{"formula": "HfFeAs₂", "sg": "Pnma", "case": "NSP calculation", "xc": "r2SCAN+rVV10", "formation energy [eV per atom]": -0.30}
{"formula": "LuMn4Si2", "sg": "P42/mnm", "case": "(221) surface", "xc": "r²SCAN", "surface energy [J/m²]": 1.66}
{"formula": "ZrIn₂", "sg": "I4₁/amd", "xc": "r²SCAN", "bulk modulus [GPa]": 91}
{"formula": "ScMn₂GaGe", "sg": "I4mm", "xc": "r²SCAN", "shear modulus [GPa]": 42, "Young's modulus [GPa]": 109}
{"formula": "W₃O₅", "sg": "P2₁", "xc": "r²SCAN", "formation energy [eV per atom]": -1.83}
{"formula": "CaIn₂Te₄", "sg": "P4/nbm", "xc": "r2SCAN+rVV10", "volume [Å³ per atom]": 33.7}
{"formula": "CaSbF", "sg": "Pmmn", "case": "no spin", "xc": "r²SCAN", "volume [Å³ per atom]": 22.4}
{"formula": "BaSc₂Sn₃", "sg": "Pmma", "xc": "r²SCAN", "volume [Å³ per atom]": 30.1}
{"formula": "Mg₃V₂O₅", "sg": "R3̄m", "xc": "r2SCAN+U", "net magnetic moment [μB per atom]": 0.00}
{"formula": "Sr3CdFe4O12", "sg": "I4/mmm", "xc": "r²SCAN", "volume [Å³ per atom]": 11.1}
{"formula": "MoAgSbS", "sg": "P6₃mc", "case": "(101̄0) surface", "xc": "r2SCAN+rVV10", "work function [eV]": 4.69}
{"formula": "ordered In₀.₃₇₅Al₀.₆₂₅As", "sg": "Pm", "xc": "HSE06", "calculated least direct gap [eV]": 1.79, "density [g/cm³]": 4.51, "energy above competing phases [meV/atom]": 14}